Calculated properties

Calculations on tetragonal Ba$_{24}$Co$_7$O$_{40}$C [P$\bar{4}$m2] with r²SCAN+U yield a shear modulus of elasticity of 37 GPa and an elastic modulus (E) of 95 GPa.